DFT results

Compound, Case, Functional, Remark, (+2/+1) charge transition level above the VBM of 4H-SiC [eV]
a C dangling bond (backed by three Si) with added NH2 near the interface of SiO2 on the polar faces of 4H-SiC, "1.0 Å into the 4H-SiC from interface 2, the C face, (000-1), of 4H-SiC against SiO2", HSE06, one site in one model; one charge is only metastable; a lower structure may be missing; the defect moves or rebonds away from this site; its depth differs with its charge; this method missed its lab check, -0.40